crystal	symmetry	case	expt.	method	remark	conduction band minimum below the vacuum level [eV]
(112̄0) Al₂GaP₂As surface	P3m1, trigonal	slab thickness = 7.9 Å	-	GGA-PBE	-	4.20
BiSbSeTe₂	P2/m, monoclinic	2D sheet, layer count 2	-	PBEsol+D3(BJ)	-	4.53
(010) ordered YGa₀.₅Al₀.₅N₂ surface	Cm, monoclinic	slab thickness = 5.2 Å	-	HSE06@PBE	-	2.25
(010) ordered ScSbSe₀.₅Te₂.₅ surface	Cm, monoclinic	slab thickness = 4.0 Å	-	GGA-PBEsol	-	4.11
(001) SrMgO₂ surface	Pnma, orthorhombic	slab thickness = 5.7 Å	-	r²SCAN	-	2.03
(010) ordered SnS₀.₅Te₀.₅ surface	Cm, monoclinic	slab thickness = 6.4 Å	-	r²SCAN	-	4.10
(001) ScAlO₃ surface	C2/m, monoclinic	slab thickness = 12.8 Å	-	GGA-PBE	-	2.23
In2Al2N3As	Cm	(010) surface, 5.3 Å film	-	LDA	-	4.77
GeBiSbTe4	R3m	sheet, 1 layer	-	HSE06@PBE	doubtful	3.98
ordered Hf₀.₅Zr₀.₅PCl	Pm, monoclinic	2D sheet, layer count 2	-	GGA-PBE	doubtful	5.52
(110) zincblende Si₀.₅Ge₀.₅ surface	F4̄3m, cubic	H-terminated 21.8 Å slab	-	r²SCAN+rVV10	-	3.58
γ-GaSe	-	2D sheet, layer count 3	GaSe (phase not stated): electron affinity = 3.35 eV	r²SCAN+D3(BJ)	-	3.73